a mean-field microkinetic model on optB88-vdW//rev-vdW-DF2 (worse than guessing on published processes) gives thermal ALD of CoSi2 on Si-terminated CoSi2(111) from Co(CO)3(NO), then Si3H8 (doses: 10 Pa for 2 s then 100 Pa for 10 s, with 5 s purges) (remark: this model missed its lab check; the model has no sink for the precursor's carbon, so any that stays limits growth; saturation is unsure, as dense layers rebuild the surface; no growth of CoSi2, with solid Si3N4 favoured; that may be false, as this functional puts deposition too far uphill) a net per-cycle Co growth at 100 °C of 0.00 atoms/nm², a net per-cycle Si growth at 100 °C of 0.00 atoms/nm², a net per-cycle Co growth at 200 °C of 0.00 atoms/nm², a net per-cycle Si growth at 200 °C of 0.00 atoms/nm², a net per-cycle Co growth at 400 °C of 0.00 atoms/nm² and a net per-cycle Si growth at 400 °C of 0.00 atoms/nm².